DFT results

ordered Cs0.5K0.5CdSb in #164 was studied in PET-MAD-S 1.6 (machine-learned potential), where its heat of formation equals -0.5 eV atom⁻¹.
Within HSE, the (11-20) surface of N2SZr2 in #164 (7.2 Å film) is found to have a mean nearest-neighbour distance of 2.183 angstrom, a film thickness t from the outermost nuclear positions of 5.600 angstrom and a closest atom–atom distance of 2.021 angstrom.
A V_O^0 center (1-fold site) in FeKMo2O8 in #164 (36-atom cell) was studied in HSE12s, where its calculated gap between the highest occupied and lowest unoccupied levels equals 0.781 eV, its total spin moment per cell equals 15 Bohr magnetons and its largest on-site spin moment equals 4.313 Bohr magnetons.
A Hf_Ta center in GeKS5Ta in #2 (1 in 6) was studied in GGA-PBEsol, where its substitutional energy equals -0.5 eV.
A neutral H interstitial in PdCu2 in I4/mmm (27-atom cell) was studied in GGA-PBEsol, where its DOS within ~0.4 eV of E_F equals 0.295 states/eV per atom.
Within rVV10, a V_Ta^0 center in BSeTa in #166 (24-atom cell, from the pure elements) is found to have a ΔE_f of 4.1 eV.
AgCl3Mg in #148 was studied in DFT-LDA (remark: doubtful: it includes the strain energy of another functional's geometry), where its heat of formation equals -1.4 eV atom⁻¹.
Within vdW-DF3-opt2, ZrTiSiGe in Pm (remark: doubtful: it includes the strain energy of another functional's geometry) is found to have a heat of formation of -0.8 eV atom⁻¹.
In3AsSb2 in C2/m was studied in r2SCAN+SOC, where its DOS within ~0.4 eV of E_F equals 0.351 states/eV per atom.
Mg8LaAg4 in I4/mmm was studied in DFT-LDA, where its heat of formation equals -0.2 eV atom⁻¹.
Within TM, a Cr_Ta center in double perovskite AlO6Sr2Ta (1 in 4) (remark: doubtful: it includes the strain energy of another functional's geometry) is found to have a substitutional energy of 5.2 eV.
HfN in P-62m was studied in AM05, where its calculated bandgap energy equals 0.0 eV. As measured, HfN (Fm-3m) has a band gap of 0 eV (a metal, no gap).
NaAg11Sb4O16 in P2 was studied in HSE, where its calculated bandgap energy equals 1.3 eV.
Ga6Sr in #125 was studied in GGA-PBEsol, where its volume equals 20 Å³/atom.
Within r²SCAN, Zr substituting for Ti (11-fold site) in Ti2Si3 in Fmmm (1 in 12) is found to have an a-axis lattice constant of 6.916 angstrom, a b-axis length of 7.107 angstrom, a unit-cell parameter c of 12.06 angstrom, a ⟨d⟩ from the doped site to its 11 NNs of 2.847 angstrom and a volume change per atom of 1.252 %.
A V_Zr^0 center (11-fold site) in Ni3Sn2Zr2 in #160 (28-atom cell) was studied in r²SCAN, where its mean radial displacement of the defect's first coordination shell (positive outward) equals -0.089 angstrom and its largest atomic shift in the host crystal equals 0.945 angstrom.
The (110) surface of FeGaRhZr in #216 (6.5 Å film) was studied in PBEsol+DMFT, where its calculated bandgap energy equals 0.0 eV.
Within GGA-PBEsol, a neutral Fe vacancy in Ba2FeNbO6 in Fm-3m (40-atom cell) (remark: not the ground state; doubtful: the moment doesn't fit the electron count, so bands are partly filled on this k-mesh) is found to have a total spin moment per cell of 11.33 Bohr magnetons and a largest on-site spin moment of 3.019 Bohr magnetons.
Within PBEsol+D3(BJ), the (110) surface of δ-AlLiO2 (9.6 Å film) is found to have a CBM depth below vacuum of 1.9 eV.
Within HSE, a neutral Ge-on-Sn antisite (next to 3 Ge and 1 Sn) in SnSiGe2 in Pm (32-atom cell) is found to have a calculated gap between the highest occupied and lowest unoccupied levels of 0.149 eV.
Within GGA-PBEsol, an Ag_Ti center in L12 Ir3Ti (1 in 8) is found to have a substitutional energy of 4.9 eV.
A (100)-oriented film of Ba2HIO (about 12 Å thick (on the ordered crystal's own axes), with Ca for the outermost Ba) was studied in HSE, where its CBM depth below vacuum equals 1.5 eV.
An In_Mn center (12-fold site) in antiperovskite Mn4N in #221 (1 in 32) was studied in HSE03, where its DOS within ~0.4 eV of E_F equals 0.520 states/eV per atom, its electron spin polarization in an energy window around E_F equals -78.04 %, its total spin moment per cell equals 118.3 Bohr magnetons and its largest on-site spin moment equals 4.236 Bohr magnetons.
Within GGA-PBEsol, the (11-20) surface of Pb2SSnTe2 in #156 (6.6 Å film) is found to have a calculated direct gap E_g,dir of 0.646 eV.
Within GGA-PBEsol, TiCo2Al2 in R3m is found to have a heat of formation of -0.2 eV atom⁻¹.
A (100)-oriented film of InRh2Sn (about 9 Å thick ({110} on the underlying cubic axes), with Fe for the outermost In) was studied in GGA-PBEsol, where its calculated bandgap energy equals 0.0 eV.
Within GGA-PBEsol, MgCoO3 in R-3 is found to have a largest on-site spin moment of 0.705 Bohr magnetons.
The (100) surface of AlO6TaTi in #102 (4.6 Å film) was studied in HSE, where its E_surf equals 1.0 J/m2.
A V_Mg^0 center in Ga12Mg in #204 (52-atom cell) was studied in r²SCAN, where its DOS within ~0.4 eV of E_F equals 0.335 states/eV per atom.
Within HSE12, a Sc_Ru center in L12 NbRu3 (1 in 24) is found to have a DOS within ~0.4 eV of E_F of 0.760 states/eV per atom.
A neutral Ag-on-Co antisite in Mo6CoAg in Pm-3 (32-atom cell) was studied in HSE (remark: doubtful), where its total spin moment per cell equals 8.568 Bohr magnetons and its largest on-site spin moment equals 2.280 Bohr magnetons.
Ge substituting for P in GaAl3PAs3 in P3m1 (1 in 4) was studied in GGA-PBEsol, where its substitutional energy equals 2.0 eV.